crystal, symmetry, functional, result, measured
Sm2O3, C2/m, optB86b-vdW, formation energy from the elements -3.60 eV/atom, formation enthalpy = -1815.4 kJ/mol (B-type monoclinic)
A15 Mo3Al, Pm-3n, vdW-DF-cx, a-axis length 4.930 Å, a = 4.95 Å (A15)